crystal; system; functional; remark; optical (conductivity) effective mass of holes [mₑ]; intraband plasma frequency [eV]
N_S-doped HfS2 (P-3m1) at 1.04% site fraction, 3.1×10²⁰ N/cm³; layered bulk, neutral dopants in a periodic supercell, undoped r2SCAN+rVV10 lattice parameters, without SOC; r2SCAN on r2SCAN+rVV10 geometries; the same calculation in HSE06 missed its lab check; 0.836; 0.716